crystal	symmetry	method	result
ordered CsCeTe0.5S1.5	P3m1, trigonal	r2SCAN+rVV10	electrons per atom (filled shells, Cs 5p) 6.0; band centre from the valence band top (filled shells, Cs 5p) -9.62 eV; electrons per atom (filled shells, Ce 5d) 1.7; electrons per atom (filled shells, Ce 4f) 1.2; band centre from the valence band top (filled shells, Ce 4f) -0.33 eV; electrons per atom (filled shells, Te 5s) 1.7
Y2NiZn5	Cmcm, orthorhombic	r²SCAN	electrons per atom (filled shells, Y 4d) 2.6; band centre from the Fermi level (filled shells, Y 4d) -2.05 eV; electrons per atom (filled shells, Ni 3d) 9.0; band centre from the Fermi level (filled shells, Ni 3d) -1.57 eV; electrons per atom (filled shells, Zn 3d) 10; band centre from the Fermi level (filled shells, Zn 3d) -7.43 eV
Ru2RhPt6	C2/m, monoclinic	r²SCAN	electrons per atom (filled shells, Ru 4d) 7.1; band centre from the Fermi level (filled shells, Ru 4d) -3.12 eV; electrons per atom (filled shells, Rh 4d) 8.2; band centre from the Fermi level (filled shells, Rh 4d) -2.83 eV; electrons per atom (filled shells, Pt 5d) 8.9; band centre from the Fermi level (filled shells, Pt 5d) -3.80 eV
SrCuScTeSe2	Cmcm	r2SCAN+rVV10	electrons per atom (filled shells, Cu 3d) 9.8; band centre from the valence band top (filled shells, Cu 3d) -2.62 eV; electrons per atom (filled shells, Sc 3d) 1.7; electrons per atom (filled shells, Te 5s) 1.8; band centre from the valence band top (filled shells, Te 5s) -11.61 eV; electrons per atom (filled shells, Te 5p) 4.9
Sc2RhB6	Pbam, orthorhombic	r²SCAN	electrons per atom (filled shells, Sc 3d) 1.8; band centre from the Fermi level (filled shells, Sc 3d) -3.48 eV; electrons per atom (filled shells, Rh 4d) 7.9; band centre from the Fermi level (filled shells, Rh 4d) -4.41 eV; electrons per atom (filled shells, B 2p) 2.6; band centre from the Fermi level (filled shells, B 2p) -4.95 eV
BiZnVO5	P2_1/c, monoclinic	r²SCAN	electrons per atom (filled shells, V 3d) 3.0; band centre from the valence band top (filled shells, V 3d) -3.31 eV; electrons per atom (filled shells, O 2p) 4.9; band centre from the valence band top (filled shells, O 2p) -2.45 eV
Zr6MnSi2	P-62m, hexagonal	r²SCAN	electrons per atom (filled shells, Zr 4d) 3.1; band centre from the Fermi level (filled shells, Zr 4d) -1.58 eV; electrons per atom (filled shells, Mn 3d) 5.7; band centre from the Fermi level (filled shells, Mn 3d) -2.37 eV; electrons per atom (filled shells, Si 3p) 3.1; band centre from the Fermi level (filled shells, Si 3p) -2.53 eV
Nb4GeB2As	P-6m2, hexagonal	r²SCAN	electrons per atom (filled shells, B 2p) 2.4; band centre from the Fermi level (filled shells, B 2p) -2.96 eV; electrons per atom (filled shells, As 4s) 1.5; band centre from the Fermi level (filled shells, As 4s) -11.71 eV; electrons per atom (filled shells, As 4p) 3.5; band centre from the Fermi level (filled shells, As 4p) -3.75 eV
C4H20N18O2	P-1, triclinic	r2SCAN+rVV10	electrons per atom (filled shells, N 2p) 3.6; band centre from the valence band top (filled shells, N 2p) -4.43 eV
CaNi2Al5	Immm, orthorhombic	r²SCAN	electrons per atom (filled shells, Ni 3d) 9.0; band centre from the Fermi level (filled shells, Ni 3d) -2.29 eV; electrons per atom (filled shells, Al 3p) 2.4; band centre from the Fermi level (filled shells, Al 3p) -3.37 eV
BaMg3In2	C2/m	r²SCAN	electrons per atom (filled shells, Ba 5p) 6.0; band centre from the Fermi level (filled shells, Ba 5p) -13.86 eV; electrons per atom (filled shells, In 5s) 1.6; band centre from the Fermi level (filled shells, In 5s) -5.42 eV; electrons per atom (filled shells, In 5p) 3.5; band centre from the Fermi level (filled shells, In 5p) -1.59 eV
Pd6Sn2Te	P-62m, hexagonal	r²SCAN	electrons per atom (filled shells, Pd 4d) 9.4; band centre from the Fermi level (filled shells, Pd 4d) -3.22 eV; electrons per atom (filled shells, Sn 5s) 1.4; band centre from the Fermi level (filled shells, Sn 5s) -8.23 eV; electrons per atom (filled shells, Sn 5p) 2.6; band centre from the Fermi level (filled shells, Sn 5p) -4.05 eV
ordered Ba0.125Sr0.875NbO3	Pm-3m, cubic	r²SCAN	electrons per atom (filled shells, Ba 5p) 5.9; band centre from the Fermi level (filled shells, Ba 5p) -14.30 eV; electrons per atom (filled shells, Nb 4d) 3.0; band centre from the Fermi level (filled shells, Nb 4d) -5.52 eV; electrons per atom (filled shells, O 2p) 5.0; band centre from the Fermi level (filled shells, O 2p) -6.09 eV
Pt9CuGa2	P4/mmm, tetragonal	r²SCAN	electrons per atom (filled shells, Ga 4p) 2.1; band centre from the Fermi level (filled shells, Ga 4p) -5.03 eV
Co4NiIr3	C2/m, monoclinic	r²SCAN	electrons per atom (filled shells, Co 3d) 7.6; band centre from the Fermi level (filled shells, Co 3d) -3.04 eV; electrons per atom (filled shells, Ni 3d) 8.8; band centre from the Fermi level (filled shells, Ni 3d) -2.19 eV; electrons per atom (filled shells, Ir 5d) 8.1; band centre from the Fermi level (filled shells, Ir 5d) -3.42 eV
Na3TeO3F3	R3	r²SCAN	electrons per atom (filled shells, Te 5s) 0.7; band centre from the valence band top (filled shells, Te 5s) -8.86 eV; electrons per atom (filled shells, Te 5p) 1.2; band centre from the valence band top (filled shells, Te 5p) -4.59 eV; electrons per atom (filled shells, O 2p) 5.1; band centre from the valence band top (filled shells, O 2p) -1.09 eV